First-principles data

| crystal | symmetry | system | functional | remark | result |
|---|---|---|---|---|---|
| tetragonal Sc3RuAg2 | P4/mmm | - | vdW-DF3-opt2 | - | atomic volume 18.4 Å3/atom |
| trigonal RbAu3S2 | P-3m1 | - | r2SCAN meta-GGA | - | atomic volume 28.2 Å3/atom |
| hexagonal BaMgSe2 | P6_3/mmc | - | DFT (PBEsol) | - | atomic volume 26.7 Å3/atom |
| SrAg5 | P6/mmm | -1.5% biaxial strain in the (11-20) plane | r2SCAN meta-GGA | without LO-TO splitting | highest-frequency Γ mode without LO–TO splitting 189 1/cm |
| tetragonal Si7C | I-42m | - | GFN1-xTB (tight binding) | - | computed band gap E_g 0.57 eV |
| monoclinic Ge6STe5 | C2/m | - | DFT (PBEsol) | - | heat of formation -0.10 eV/atom |
| orthorhombic InAlTe3 | Cmc2_1 | - | rVV10 | without LO-TO splitting | highest-frequency Γ mode without LO–TO splitting 319 1/cm |
| monoclinic ordered PbSnSe1.5Te0.5 | Cm | - | vdW-DF2 | doubtful | electron effective mass 0.19 m₀ |